Computed values

According to DFT (r2SCAN), the Sn2Ta (100) surface (Fddd) (7.0 Å thick) has a calculated electronic band gap of 0.00 eV. At the PET-OMat-S (machine-learned potential) level, C6MoNb2W3 (Pmm2) shows a Hill shear modulus of 211.3 GPa, a Young's modulus (Voigt–Reuss–Hill average) of 523.6 GPa and a ν_H of 0.239. According to DFT (r2SCAN), magnesium at the copper position in L12 AuCu3 (Pm-3m) (with 4.17% magnesium) (remark: doubtful) has a mean density of states in a window of roughly ±0.4 eV centred on E_F of 0.291 states/eV per atom. According to hybrid DFT (HSE06), a (100) film of RuCoNiAl (about 7 Å thick, with Ir for the outermost Al) (remark: doubtful) has a WF of 4.67 eV. At the DFT-PBEsol level, a neutral nitrogen antisite on the arsenic site in AlAsIn2N2 (Imm2) (vs. pure elements, 30 atoms/cell) shows a defect formation energy of -0.27 eV. According to HSE03, the MnNb2Pd (110) surface (P4/mmm) (6.1 Å thick) (remark: doubtful) has a mean density of states in a window of roughly ±0.2 eV centred on E_F of 0.423 states/eV per atom. At the WC level, Rh substituting for Si in B20 NiSi (P213) (1 in 16) shows a mean density of states in a window of roughly ±0.4 eV centred on E_F of 0.346 states/eV per atom. At the DFT (r2SCAN) level, tantalum at the niobium position in N4NbZr3 (R-3m) (site fraction 1/4) shows a mean density of states in a window of roughly ±0.4 eV centred on E_F of 0.352 states/eV per atom. At the AM05 level, PtCu4Ga (P-3m1) (remark: doubtful: it includes the strain energy of another functional's geometry) shows a formation energy of -0.14 eV per atom. According to r2SCAN+rVV10, Co3PtRh (R3m) (remark: doubtful: it includes the strain energy of another functional's geometry) has a formation energy of 0.03 eV per atom. At the DFT (r2SCAN) level, the (010) surface of YHfNi2Al4 (Amm2) (4.1 Å film) shows a WF of 4.15 eV. At the HISS level, neutral boron in an interstitial position in NZr3 (R-3c) (supercell size: 32 atoms) shows a mean density of states in a window of roughly ±0.4 eV centred on E_F of 0.471 states/eV per atom. According to DD-RSH-CAM+SOC, Mo3S3SeTe2 (Cm) has a calculated largest energy gap near the Fermi level of 1.108 eV and a calculated occupied-unoccupied gap of 1.108 eV. According to hybrid DFT (HSE06), the MAX-phase CGaMo2 (10-10) surface (7.9 Å thick) (remark: doubtful: it includes the strain energy of another functional's geometry) has a surface energy of 2.83 J m-2. At the hybrid DFT (HSE06) level, the (100) surface of beta-RbCrCl3 (C2/m) (12.0 Å film) (remark: not the ground state) shows a magnetic moment of 0.80 μB per atom. At the DFT-PBEsol level, Mo2Co2IrSi4 (Cm) shows a mean atomic volume of 14.3 Å³/atom.